{"formula": "reaction Rh(EtCp)(cod)* → Rh(cyclo[CH2CH2CHCHCH2CHCHCH])(EtCp)* + H* on Rh(211)", "case": "cod: 1,5-cyclooctadiene", "xc": "optB88-vdW//rev-vdW-DF2", "remark": "the same calculation in rev-vdW-DF2 missed its lab check", "energy of the transition state relative to the gas-phase reactant [eV]": -2.62}
{"formula": "decomposition of adsorbed Ir(CH₂CHCH₂)(CO)₃ to adsorbed Ir(CH₂CHCH₂)(CO)₂ and adsorbed CO on Ir(211) with 7.7 preadsorbed O atoms per nm²", "case": "slab cell with a surface area of 1.82 nm²", "xc": "rev-vdW-DF2", "remark": "this method missed its lab check on clean surfaces' barriers", "energy of the transition state relative to the gas-phase reactant [eV]": -2.24}
{"formula": "*MoO₂I₂ → *MoO₂I + *I on Mo(321) predosed with hydrogen to 10.8 atoms nm⁻²", "case": "slab cell with a surface area of 1.11 nm²", "xc": "optB88-vdW//rev-vdW-DF2", "remark": "the same calculation in rev-vdW-DF2 missed its lab check on clean surfaces' barriers; the layer rearranges into a higher form than its reference, and a lower one may exist", "energy of the transition state relative to the gas-phase reactant [eV]": -4.88, "energy of the transition state less that on the clean surface, both relative to the gas [eV]": 1.82}
{"formula": "decomposition of adsorbed RuCl₂(CO)₃ to adsorbed RuCl₂(CO)₂ and adsorbed CO on Ru(0001) with 11.8 preadsorbed Si atoms per nm²", "case": "slab cell with a surface area of 1.02 nm²", "xc": "RPBE//rev-vdW-DF2", "remark": "the layer has a lower arrangement that the search missed; the barrier may be too high, as the path starts above the reactants' lowest state; the surface itself rearranges; the layer rearranges into a lower form than its reference", "energy of the transition state relative to the gas-phase reactant [eV]": -0.81, "energy of the transition state less that on the clean surface, both relative to the gas [eV]": 1.70}